[r²SCAN on HSE06 geometries] anatase TiO2 [I41/amd], Cu on Ti's site, charge -2, spin 1/2, about C2v symmetry, nucleus: Ti with 6 O at 1.86 to 2.01 Å, 3.71 Å from the atom with the most spin, mean of 2 alike (remark: not checked against measurements): ⁴⁷Ti quadrupolar coupling constant = -13.3 MHz